First-principles data

r²SCAN run on Ba₃ZrSn₂O₉ (space group No. 164), at a temperature of 600 K finished: frequency below which heat is carried (50%) = 77 cm-1, frequency below which heat is carried (90%) = 277 cm-1
r²SCAN run on SnGeSi₂ (space group No. 122), at a temperature of 600 K finished: frequency below which heat is carried (50%) = 56 cm-1, frequency below which heat is carried (90%) = 113 cm-1
r²SCAN run on TaRu₇ (space group No. 187), at a temperature of 300 K finished: frequency below which heat is carried (50%) = 118 cm-1, frequency below which heat is carried (90%) = 189 cm-1
r2SCAN+rVV10 run on TiSe₅ (space group No. 63), at a temperature of 300 K finished: frequency below which heat is carried (50%) = 50 cm-1, frequency below which heat is carried (90%) = 118 cm-1
r²SCAN run on Na3SnSi3O9F (space group C2/m), at 600 K finished: frequency below which heat is carried (50%) = 55 cm-1, frequency below which heat is carried (90%) = 308 cm-1
r²SCAN run on RbNa2AuO2 (space group Pnnm), at 300 K finished: frequency below which heat is carried (50%) = 37 cm-1, frequency below which heat is carried (90%) = 188 cm-1
r²SCAN run on GeSi (space group No. 164), at a temperature of 300 K finished: frequency below which heat is carried (50%) = 64 cm-1, frequency below which heat is carried (90%) = 177 cm-1
r2SCAN+U run on spinel CoCr2O4 (space group Fd-3m), at 600 K finished: frequency below which heat is carried (50%) = 94 cm-1, frequency below which heat is carried (90%) = 248 cm-1
r²SCAN run on CeScS₃ (space group No. 62), at a temperature of 300 K finished: frequency below which heat is carried (50%) = 49 cm-1, frequency below which heat is carried (90%) = 212 cm-1
r2SCAN+U run on ZnMnTi(PO4)3 (space group Cc), at 300 K finished: frequency below which heat is carried (50%) = 109 cm-1, frequency below which heat is carried (90%) = 426 cm-1
r2SCAN+rVV10 run on BaSeS3 (space group Pnma), at 600 K finished: frequency below which heat is carried (50%) = 34 cm-1, frequency below which heat is carried (90%) = 113 cm-1
r²SCAN run on PrTaO₄ (space group No. 14), at a temperature of 600 K finished: frequency below which heat is carried (50%) = 69 cm-1, frequency below which heat is carried (90%) = 371 cm-1
r2SCAN+U run on hexagonal Rb₂MnF₆, at a temperature of 300 K finished: frequency below which heat is carried (50%) = 42 cm-1, frequency below which heat is carried (90%) = 88 cm-1
r²SCAN run on Sc₂O₂Se (space group No. 194), at a temperature of 600 K finished: frequency below which heat is carried (50%) = 111 cm-1, frequency below which heat is carried (90%) = 241 cm-1
r2SCAN+U run on 12R-Ba₄CeMn₃O₁₂, at a temperature of 600 K finished: frequency below which heat is carried (50%) = 68 cm-1, frequency below which heat is carried (90%) = 318 cm-1
r²SCAN run on skutterudite CeRu₄As₁₂, at a temperature of 600 K finished: frequency below which heat is carried (50%) = 81 cm-1, frequency below which heat is carried (90%) = 183 cm-1
r²SCAN run on Zr₂S (space group No. 58), at a temperature of 300 K finished: frequency below which heat is carried (50%) = 67 cm-1, frequency below which heat is carried (90%) = 130 cm-1
r²SCAN run on CaGa₂S₄ (space group No. 66), at a temperature of 600 K finished: frequency below which heat is carried (50%) = 58 cm-1, frequency below which heat is carried (90%) = 167 cm-1
r2SCAN+rVV10 run on BaCu₂SnSeS₃ (space group No. 1), at a temperature of 300 K finished: frequency below which heat is carried (50%) = 32 cm-1, frequency below which heat is carried (90%) = 74 cm-1
r²SCAN run on CoMnCr₄S₈ (space group No. 216), at a temperature of 600 K finished: frequency below which heat is carried (50%) = 64 cm-1, frequency below which heat is carried (90%) = 149 cm-1
r2SCAN+U run on Ni₂Mn₃O₈ (space group No. 12), at a temperature of 300 K finished: frequency below which heat is carried (50%) = 81 cm-1, frequency below which heat is carried (90%) = 193 cm-1
r2SCAN+rVV10 run on MgHg₂CdSe₄ (space group No. 121), at a temperature of 300 K finished: frequency below which heat is carried (50%) = 42 cm-1, frequency below which heat is carried (90%) = 80 cm-1
r²SCAN run on SrAl2C2 (space group P-3m1), at 300 K finished: frequency below which heat is carried (50%) = 94 cm-1, frequency below which heat is carried (90%) = 304 cm-1
r²SCAN run on ZnSn(BO3)2 (space group R-3), at 600 K finished: frequency below which heat is carried (50%) = 93 cm-1, frequency below which heat is carried (90%) = 288 cm-1
r2SCAN+rVV10 run on KLaSiS₄ (space group No. 4), at a temperature of 300 K finished: frequency below which heat is carried (50%) = 32 cm-1, frequency below which heat is carried (90%) = 194 cm-1
r2SCAN+rVV10 run on CaAl₂Te₄ (space group No. 125), at a temperature of 300 K finished: frequency below which heat is carried (50%) = 39 cm-1, frequency below which heat is carried (90%) = 302 cm-1
r²SCAN run on CsLuW₂O₈ (space group No. 13), at a temperature of 600 K finished: frequency below which heat is carried (50%) = 52 cm-1, frequency below which heat is carried (90%) = 456 cm-1
r2SCAN+U run on Ag₂NiPdO₄ (space group No. 10), at a temperature of 600 K finished: frequency below which heat is carried (50%) = 101 cm-1, frequency below which heat is carried (90%) = 230 cm-1
r²SCAN run on Zn3BeSe4 (space group P-43m), at 600 K finished: frequency below which heat is carried (50%) = 53 cm-1, frequency below which heat is carried (90%) = 99 cm-1
r²SCAN run on CoCr₂SeS₃ (space group No. 44), at a temperature of 300 K finished: frequency below which heat is carried (50%) = 55 cm-1, frequency below which heat is carried (90%) = 107 cm-1
r²SCAN run on Sn₃O₄ (space group No. 55), at a temperature of 600 K finished: frequency below which heat is carried (50%) = 48 cm-1, frequency below which heat is carried (90%) = 208 cm-1
r²SCAN run on BaAl₄S₇ (space group No. 31), at a temperature of 300 K finished: frequency below which heat is carried (50%) = 120 cm-1, frequency below which heat is carried (90%) = 358 cm-1